Simulation summary

Within r²SCAN+rVV10, a shorted capacitor of polar (Pca21) Hf0.5Zr0.5O2 (111) between Pt(111) electrodes (6 cation planes thick, ordered alloy, fcc Pt strained to fit the film, abrupt single-domain model, polarization counted from cubic fluorite, with 1/2 N added for each outermost cation at its top interface, polarized toward the top interface, at the interface that the polarization points away from) (remark: not checked against measurements; an electrode reconstructed) is found to have a number of contacts from film Zr to electrode Pt, normalized by interface area of 8.8 per nm², a minimum Zr(film)–Pt(electrode) interatomic distance d_min of 3.08 angstrom and an avg. contact length, film Zr to electrode Pt of 3.33 angstrom.